As4BiLa5 [I4/mmm], uniaxially strained by -3% along [110] by v2-sregTM -> reflectance at 589 nm 33.94 %, refractive index at 589 nm 3.092, extinction coefficient at 589 nm 1.407, extinction coefficient at 193 nm 2.136